Simulation summary

[PBE+D3(BJ)] GaSe (space group F-43m): near-Fermi-level density of states (DOS, window half-width ≈ 0.2 eV) = 0.749 states/eV per atom, average v_F = 4.108 10⁵ m/s, E − E(P63mc) = 380.1 meV/atom
[PBEsol] Ge3SiO8 (space group C2/m): m_e* = 0.29 m₀
[r2SCAN] Be₃CuO₄ (space group Amm2): near-Fermi-level density of states (DOS, window half-width ≈ 0.2 eV) = 0.268 states/eV per atom, spin polarisation in the vicinity of the Fermi level = -99.91 %, largest local magnetic moment (spin contribution) = 0.604 μ_B
[PBE] Sr2HfTiO6 (space group Fm-3m), -3.6% uniaxial strain along [001]: volume per atom = 13.0 Å3/atom